Calculated properties

We ran r2SCAN with spin–orbit coupling on MnRhPtCu (F-43m, #216) and found that its orbital magnetic moment of manganese with spins along [1 −1 1] is 0.032 μ_B, its orbital magnetic moment of platinum with spins along [1 −1 1] is -0.006 μ_B and its orbital magnetic moment of manganese with spins along [110] is 0.034 μ_B.

When H_i in Ruddlesden–Popper Ba3Zr2O7 (in the growth that favours it most) is calculated with r2SCAN with HSE06 band edges, the midgap formation energy is 0.49 eV.

When Mg3IrPt2In3 (P-62m, #189) is calculated with r2SCAN, the electric field gradient V_zz at Ir is 20.2 ×10²¹ V/m² and the EFG asymmetry parameter η at the Ir site is 0.00.

When Sn_Bi in ε-bismuth sesquioxide (Pccn, #56) (in the growth that favours it most) is calculated with r2SCAN with HSE06 band edges, the energy of formation for net charge +1 with the electron chemical potential at the VBM is -0.24 eV.

We ran r2SCAN+rVV10 on Sr2IrC (Immm, #71) and found that its electric field gradient V_zz at Ir is -89.5 ×10²¹ V/m² and its EFG asymmetry parameter η at the Ir site is 0.01.

When Pt2ZnGa4 (R-3m, #166) is calculated with r2SCAN, the 14 component of the elastic stiffness tensor in Voigt notation is -2.4 GPa.

We ran r2SCAN on HfIrPtCu (Pmmm, #47) and found that its electric field gradient V_zz at Hf is -8.82 ×10²¹ V/m², its magnitude of the Hf quadrupole coupling constant is 718 MHz, its highest nuclear quadrupole resonance frequency of hafnium is 150 MHz, its electric field gradient V_zz at Ir is 18.9 ×10²¹ V/m² and its EFG asymmetry parameter η at the Ir site is 0.71.

We ran r2SCAN with spin–orbit coupling on TiV5 (C2/m, #12) and found that its magnetocrystalline anisotropy K is 0.033 MJ/m³ and its magnetic anisotropy ΔE is 0.0036 meV per magnetic atom.

When Cu2CdSnTe4 (I-42m) is calculated with GW (G0W0 from HSE06), the calculated direct gap E_g^dir is 0.89 eV.

When MnFeOTe (P2_1/m, #11) is calculated with r2SCAN with spin–orbit coupling, the magnetocrystalline anisotropy K is 1.22 MJ/m³ and the magnetic anisotropy ΔE is 0.29 meV per magnetic atom.

We ran r2SCAN with spin–orbit coupling on holes in BiSbTe2S (R3m) (remark: The undoped crystal's own electrons and holes change the coefficient by 10 μV/K or more up to 10¹⁸ per cm³ at 300 K, up to 10¹⁹ at 600 K and up to 10²⁰ at 900 K, and the second set's often at heavier doping and lower temperature too. Those values hang on the gap, and on giving electrons and holes the same relaxation time. r2SCAN usually makes a gap too narrow. HSE06 gives these bands a gap of 0.05 eV) and found that its Seebeck coefficient α for a doping density of 1e+18/cm³ at 900 K is 0 uV/K.

We ran r2SCAN on Ti3VGa2 (Cmmm) and found that its Curie temp. is 269 K, its mean-field critical temperature is 309 K, its θ_CW is 309 K and its spin wave (SW) bandwidth W_SW is 144 meV.